HSE06 hybrid DFT gives Pt_Ga in ZB gallium arsenide (charge -2, spin 1/2, about Cs symmetry, nucleus: As with 4 Ga at 2.45 to 2.47 Å, 6.1 Å from the atom with the most spin, mean of 2 alike) (remark: the isotropic part lacks core polarization; in a test radical the isotropic part was over 25% off the all-electron value) an isotropic ⁷⁵As hyperfine coupling a of 47.6 MHz and an axial ⁷⁵As hyperfine coupling b (A∥ = a + 2b) of 7.72 MHz. PBEsol on HSE06 geometries gives Ni_Ti in antiferrodistortive strontium titanate (charge -2, spin 1, about C4h symmetry, nucleus: Ni with 6 O at 2.04 Å, part of the defect and with the most spin) (remark: transition-metal guests' couplings missed their lab check; much of the isotropic part may be the PAW potential's error; some of the distortion may be the host's own; the orbital term is left out, and may be large) an isotropic ⁶¹Ni hyperfine coupling a of 59.3 MHz. PBEsol ΔSCF on r2SCAN geometries gives Al on Sc's site next to a vacancy of O in cubic Sc2O3 (Ia-3) (charge 0, on the Sc site with 6 O at 2.12 Å, atom: O with 1 Al at 1.97 Å and 3 Sc at 2.10 to 2.16 Å, 2.0 Å from the defect) (remark: such values missed their lab check) a core-level O 1s binding-energy shift (relative to the perfect crystal) of -0.05 eV. r2SCAN meta-GGA gives a (101) slab of bismuth oxyselenide (I4/mmm) (anti-ThCr2Si2-type structure, 18.6 Å slab, relaxed in the 1×1 cell, cut between atomic planes 1.10 Å apart, with Bi outermost on both sides, for the Bi atom 2.18 Å below the outermost atom) an outward displacement from the bulk site of 0.22 Å, a lateral displacement from the bulk site of 0.19 Å, a Bader charge of 1.80 e and a shortest Bi-O distance of 2.153 Å. r2SCAN meta-GGA gives an In atom (neighbours O at 2.10, 2.16, 2.17, 2.19 and 2.63 Å; H at 1.77 Å; nearest metal Zn at 3.24 Å; 1.77 Å from the defect) at interstitial H (charge -1; as H on metal; nearest metals In at 1.8 Å, Zn at 1.9 Å, In at 2.8 Å, Zn at 2.9 Å and In at 2.9 Å) in amorphous In-Zn-O with In:Zn = 5:1 (remark: not checked against measurements; a learned potential made the glass; usually not the lowest form at this charge; without the cell's charged background, about 0.2 eV higher per unit of positive charge; with the core hole its sign may differ) an initial-state In 1s binding-energy shift (relative to its element's mean in the defect-free film) of -0.14 eV and an initial-state In 1s binding-energy shift (relative to the same atom without the defect) of -0.10 eV. PBE0-D3(BJ)/SMD//B3LYP-D4 gives the SiH3-SnH3 + H2O2 reaction in water (Si–Sn bond oxidation, cluster model of SiGeSn) (3 further explicit waters, etchant at 1 mol/L, an alternative to the lowest path found, one-step oxidation) (remark: this method missed its lab check) a Gibbs energy barrier at 25 °C (largest rise from the reactants or any minimum reached first) of 120.1 kJ/mol. r2SCAN meta-GGA predicts that interstitial O at the core of the 30° Shockley partial dislocation with P core atoms in indium phosphide (F-43m) (Burgers vector 1/6⟨112⟩, line along ⟨110⟩, glide plane (111), core structure: glide set, with its core atoms paired along the line, one defect per 16.7 Å of line) (remark: this method missed its lab check in Si) has a binding energy to the dislocation (positive if they attract, charge 0) of 0.88 eV. RPBE-D3(0) on r2SCAN+rVV10 geometries gives a single Cl atom on free-standing monolayer 1H-MoS2 with two S vacancies, one per face, as close together as possible (remark: r2SCAN+rVV10 missed the one such barrier measured; bonds of the sheet break open; partly strain, at r2SCAN+rVV10's lattice constant) a barrier to pass through the sheet from where it lands of 3.28 eV, an energy relative to the free atom (at the transition state for passing through) of 0.01 eV, an energy relative to ½ Cl2 (at the transition state for passing through) of 1.31 eV and an energy relative to an adatom on the pristine sheet (at the transition state for passing through) of 0.87 eV. r2SCAN meta-GGA gives a pair of substitutional Ru and Ti atoms on the Cu sublattice of copper (Fm-3m) (108-site supercell, 4.40 Å apart, on lattice sites 4.37 Å apart, sharing 2 host neighbours) a shortest Ti-Cu distance of 2.56 Å and a displacement of Ti off the lattice site of 0.01 Å. one-shot HSE06 on r2SCAN+rVV10 orbitals and geometries predicts that a T-phase (P42/nmc) Hf0.5Zr0.5O2 (101) film with 5 layers of metal ions and vacuum on both sides (indexed on a 3.6 × 3.6 × 5.2 Å cell, Hf and Zr in alternate planes, with 2 × (O replaced by 2 F) on each face per 45 Å² cell) (remark: not checked against measurements; the bare film is only metastable) has an energy change from the bare film (per O replaced by 2 F, taking up HF and giving off H2O, negative if favorable) of -2.094 eV and a change in ionisation energy from the bare film (from the bulk band edge, mean of both faces) of 1.53 eV. r2SCAN+rVV10 gives the reaction B-N-H* + AlCl3 → B-N-AlCl2* + HCl (next cycle's ligand exchange; following N-H* + BCl3 → N-BCl2* + HCl and then N-BCl2* + NH3 → N-BCl(NH2)* + HCl and then N-BCl(NH2)* + NH3 → N-B(NH2)2* + HCl; the grafted B is bonded to one NH of the surface) on (0001) surface of β-Si3N4 covered with NH2 (6.0 nm⁻²) and NH (6.0 nm⁻²) (1.50 nm² cell) a zero-point correction to the activation barrier (from the adsorbed state) of -0.15 eV, a zero-point correction to the transition-state energy (relative to the separated reactants) of -0.07 eV, a zero-point correction to the adsorption energy before reaction of 0.07 eV and a zero-point correction to the reaction energy (from the separated reactants to the separated products) of -0.11 eV. HSE06 hybrid DFT predicts that H at an interstitial site of a-InGaSnZnO (In:Ga:Sn:Zn = 2:1:1:2) (mean over sites, Fermi level at the conduction band minimum, against ½H2) (remark: a learned potential made the glass; not checked against measurements; some of its traps are shallow in r2SCAN, and may ionise in a larger cell) has a formation energy (charge -1) of 0.81 eV. r2SCAN on r2SCAN+rVV10 geometries gives intact adsorbed SiH2(NEt2)2 on amorphous Al2O3 with a surface OH density of 7.2 nm⁻² (coverage 0.45 per nm²) (remark: one small patch, and a learned potential made the glass; the surface is metastable, as it has a lower form) a shift of the vacuum level by the adsorbate (relative to the adsorbate-free surface) of -0.51 eV. LAK on r2SCAN geometries gives an O atom (bonded to 3 Ga; 2.90 Å from the defect) at interstitial H (charge -1; as H on metal; nearest metals Ga at 1.5 Å, Zn at 2.0 Å, Ga at 3.0 Å, Ga at 3.3 Å and Ga at 3.3 Å) in amorphous Ga-Zn oxide (Ga:Zn = 5:1) (remark: such values missed their lab check; a learned potential made the glass; usually not the lowest form at this charge; includes a lasting rearrangement of the glass) a quadrupole coupling C_Q of ¹⁷O of 5.86 MHz. ωB97M-V//ωB97X-D3(BJ) gives the gas-phase protolysis TaH3Cp2 + PH3 → TaH2(PH2)Cp2 + H2 a Eckart tunneling factor at the highest transition state (100 °C) of 1.1, a Eckart tunneling factor at the highest transition state (200 °C) of 1.1, a Eckart tunneling factor at the highest transition state (300 °C) of 1.1 and a Eckart tunneling factor at the highest transition state (400 °C) of 1. transition-state theory on r2SCAN+rVV10 predicts that a single Co adatom on Ru(0001) with Au in a quarter of its top layer (remark: not checked against measurements; the slab's magnetism may be an artefact; the added element's arrangement is assumed) has a rate per path of hopping in the easiest direction (25 °C) of 1500 s⁻¹, a rate per path of hopping in the easiest direction (100 °C) of 110000 s⁻¹, a rate per path of hopping in the easiest direction (250 °C) of 1.5e+07 s⁻¹ and a rate per path of hopping in the easiest direction (400 °C) of 2.2e+08 s⁻¹. r2SCAN meta-GGA gives interstitial H near the interface of nitrided SiO2 on Si(110) (5.1 Å into the amorphous SiO2 from interface 2, bonded to 1 O at charge +1, bonded to 1 Si at charge -1) (remark: one site in one model; shallow levels aren't counted; its depth differs with its charge) a stable charge with the Fermi level at the VBM of Si of 1 e and a stable charge with the Fermi level at the CBM of Si of -1 e. DFT (PBEsol) predicts that rhodium replacing niobium at the pure screw (1/2)⟨111⟩ dislocation in niobium (Im-3m) (Burgers vector 1/2⟨111⟩, line along ⟨111⟩, one defect per 8.5 Å of line) has a distance from Rh to its nearest atom (in the bulk) of 2.80 Å and a Löwdin charge of Rh (in the bulk) of 0.20 e. PBE0-D3(BJ) on r2SCAN+rVV10 geometries predicts that the reaction Si-O + HBr → Si-Br + H-O of one molecule with one Si-O bond in a-SiOₓ (x = 1.75, Si40O70 model) (at one 1.63 Å bond picked as typical, with the attacked Si bonded to 3 O and 1 Si, and the leaving O to 2 Si at an angle of 147° to the bond) (remark: the same calculation in r2SCAN+rVV10 missed its lab check on reaction energies; the glass is a bond-switching model; the attacked bond doesn't fully break) has a reaction energy (from the free gas and the empty glass, negative if favourable) of 1.17 eV. rev-vdW-DF2 predicts that an ordered monolayer of the phosphonic acid C12H24F3O3P (R-PO(OH)2 → RPO3H* + ½ H2, R = 12,12,12-trifluorododecyl) on adsorbate-free Au(111) surface (3.43 molecules per nm², 1 per cell) (remark: not checked against measurements; without the herringbone reconstruction) has a reaction energy per molecule (from the uncoated surface and the gas, negative if favourable) of -1.38 eV, a reaction energy per area (from the uncoated surface and the gas, negative if favourable) of -4.7 eV/nm² and a work function of the uncoated surface of 5.46 eV. r2SCAN-D4/SMD//B3LYP-D4 gives hydrolysis of SiF3–OSi(OH)2F (a cluster mimicking SiO2) at the Si–O bond promoted by H3PO4(aq) (3 further explicit waters, etchant at 1 mol/L, an alternative to the lowest path found, associative path) (remark: this method missed its lab check; rough, as a constrained structure stands in for a saddle) a Gibbs energy barrier at 25 °C (largest rise from the reactants or any minimum reached first) of 40.9 kJ/mol. binary-encounter-Bethe (BEB) theory on G0W0 levels//ωB97X-D3(BJ) predicts that gaseous AlEt (name: ethylaluminium) (remark: not checked against measurements) has a total electron-impact ionization cross section at 50 eV of 10.2 Å², a total electron-impact ionization cross section at 70 eV of 10.2 Å², a total electron-impact ionization cross section at 100 eV of 9.49 Å², a total electron-impact ionization cross section at 200 eV of 7.07 Å², a total electron-impact ionization cross section at 500 eV of 3.96 Å² and a total electron-impact ionization cross section at 1000 eV of 2.35 Å². r2SCAN meta-GGA predicts that the Ca_Y–Zr_Y pair in bixbyite yttrium oxide (in its lowest form at each charge) (remark: not checked against measurements) has a relaxation volume (charge -1, Fermi level at the valence band top) of -2.6 Å³ and a relaxation volume (charge -1, Fermi level at the conduction band bottom) of -6.9 Å³. HSE06 on r2SCAN geometries gives the O atom (of those within 4 Å) whose 1s level changes most at an O vacancy (charge 0) in amorphous 1:1:4 indium-gallium-zinc oxide (remark: such values missed their lab check; a learned potential made the glass; some sites may ionize in a larger cell; some sites include a lasting rearrangement of the glass) a size of the quadrupole coupling C_Q of ¹⁷O (mean over the 3 sites where it's bonded to 1 In, 1 Ga and 2 Zn) of 2.84 MHz and a size of the quadrupole coupling C_Q of ¹⁷O (mean over the 5 sites where it's bonded to 4 Zn) of 1.99 MHz.